PBEsol run on MgCu2ZnO4 [P3m1] finished: enthalpy of formation = -1.23 eV atom⁻¹
MACE-MPA-0 (machine-learned potential) run on Ba2CeZrO6 [P4/mmm] finished: enthalpy of formation = -3.32 eV atom⁻¹
vdW-DF run on CuNiTe2 [R-3m] finished: enthalpy of formation = 0.09 eV atom⁻¹
RPBE run on GaAlN2 [R3m] finished: enthalpy of formation = -0.93 eV atom⁻¹